Computed values

neutral Te atom interacting with a neutral Au atom in vacuum, lowest electronic state found, spin-unrestricted | scalar-relativistic r2SCAN | expectation value of S² (1.5 Å apart) 0.76 | expectation value of S² (1.6 Å apart) 0.76 | expectation value of S² (1.8 Å apart) 0.76 | expectation value of S² (2 Å apart) 0.76 | expectation value of S² (2.2 Å apart) 0.76 | expectation value of S² (2.4 Å apart) 0.76
TiI4 bound to hydroxylated monoclinic ZrO2(-111), areal density of bridging OH 4.5/nm², coverage 0.75 per nm², intact | r2SCAN+rVV10 (remark: a bond of the surface opens) | net Bader charge on the adsorbate -0.16 e | vacuum level shift on adsorption 1.28 eV